GeSiO4 (P321), +2% uniaxial strain along [0001] by DFT (PBEsol) → lattice parameter a 5.063 Å, density 2.692 g/cc, distance from silicon to the closest atom in its first coordination shell 1.631 Å, d_max from Si to its first coordination shell 1.632 Å, mean lateral strain ε_lat -0.806 %
HfMoN2 (P-3m1, trigonal) by DFT (r2SCAN) → electronic density of states near the Fermi level (within about 0.2 eV) 0.278 states/eV per atom, avg. Fermi velocity v_F 3.887 10⁵ m/s
GeSi15 (Amm2, orthorhombic) by revTPSS → direction-averaged hole mass m_h (harmonic mean) 0.220 m0
Ru3Pt (Pmm2, orthorhombic), uniaxial strain ε = -0.8% along [010] by DFT (PBEsol) → calculated band-gap energy 0.00 eV
CsAuAgCl3 (Ama2, orthorhombic) by DFT (PBE) → ΔH_f -0.88 eV per atom
In4As3Sb (P3m1, trigonal) by PET-OMat-S (machine-learned potential) → bulk modulus K 43 GPa
MnPtNi2 (Pmm2) by DFT (PBEsol) → volume per atom 12.3 Å³ per atom
LuGa3O6 (Cm, monoclinic) by DFT (PBE) (remark: doubtful) → calculated band-gap energy 2.21 eV
lanthanum lutetium oxide (P3m1, trigonal), pressurized to 4 GPa by GW (G₀W₀@PBE) (remark: doubtful: the result may have an error that comes from the set-up or the analysis) → calculated minimum direct band gap 5.345 eV; vs measured: LaLuO3 (perovskite, Pnma) at ambient pressure: optical gap 5.6 eV
B6N5As (R32, rhombohedral), pressurized to 1.5 GPa by GFN1-xTB (tight binding) → volume per atom 9.2 Å³ per atom
Gd2Ni2Cd (P4/mbm, tetragonal) by PBE+U → ΔH_f -0.38 eV per atom
In3AlGa2Sb6 (P31m, trigonal) by PET-OMat-S (machine-learned potential) → shear modulus (VRH average) 21.28 GPa, Young's modulus (Voigt–Reuss–Hill average) 54.20 GPa, C11 70.05 GPa, C12 28.70 GPa, C13 19.60 GPa, C33 82.69 GPa